Computed values

We ran r2SCAN meta-GGA on fcc Rh Σ5 (210)[001] symmetric tilt grain boundary with Sn segregant (number of solute atoms per unit GB area = 1.24 nm⁻²) (remark: this method missed its lab check) and found that its segregation energy from its most stable site in bulk Rh (negative if bound) (most stable site) is -0.60 eV.